Calculated properties

DFT (PBE) gives wurtzite InP (P63mc, #186) (uniaxial ε_[1-100] = +1.6%, ε_⊥ = 0) an E(ε) − E(0) of 2.184 meV/atom and an applied uniaxial stress (σ > 0 for tension) of 1.617 GPa. PET-MAD-S 1.6 (machine-learned potential) predicts that SnSi3C4 (P-43m, #215) (ε_[111] = -0.5%, uniaxial) has an E(ε) − E(0) of 0.422 meV/atom and an applied uniaxial stress (σ > 0 for tension) of -2.297 GPa.